Calculated properties

formula; space group; case; method; remark; surface formation energy [J/m2]
Ca3PdGa3Ge2(10-10) surface; P-62m; 17.9 Å film; MS-PBEl; doubtful: it includes the strain energy of another functional's geometry; 0.92
PtCuAl(110) surface; F-43m; 6.1 Å film; vdW-DF-cx; doubtful: it includes the strain energy of another functional's geometry; 1.46
CaZn2GaSi; I-4m2; (100) surface, 8.0 Å film; PBEsol; -; 0.90
YCo2Ge2(100) surface; P4/nmm; 8.0 Å film; r2SCAN+rVV10; -; 1.80
VNi8; I4/mmm; (101) surface, 9.4 Å film; PBEsol; -; 2.93
NiCu4Al2(010) surface; Cm; 7.1 Å film; HSE06; doubtful: it includes the strain energy of another functional's geometry; 1.59
CsAuC2(110) surface; P4/mmm; 6.7 Å film; r2SCAN+rVV10+SOC; -; 0.20
YAu8Al2(110) surface; C2/m; 12.1 Å film; r2SCAN; -; 1.09
Rh4CoGa5(110) surface; P4/mmm; 8.4 Å film; PET-OMat-S (machine-learned potential); -; 1.15
V3Ru2Ga2(10-11) surface; R-3m; 10.7 Å film; PBEsol; -; 2.92
NbPt2(110) surface; I4/mmm; 11.9 Å film; HSE06; doubtful: it includes the strain energy of another functional's geometry; 1.89
Al3AsSb2(10-10) surface; P6_3mc; 7.3 Å film; r2SCAN; -; 0.57
TiVN(100) surface; P4/nmm; 7.5 Å film; BEEF-vdW; -; 2.72
La3BiS2(11-20) surface; P-3m1; 4.3 Å film; LDA (VWN); doubtful: it includes the strain energy of another functional's geometry; 1.01
α-GaF3(10-10) surface; -; 4.3 Å film; SevenNet-0 (machine-learned potential); doubtful: the cells may differ in a second way, such as a distortion that only some of them made, so their differences needn't come from the stated change; 0.33
ScHfN2(11-20) surface; R-3m; 9.5 Å film; PET-OMat-S (machine-learned potential); -; 2.57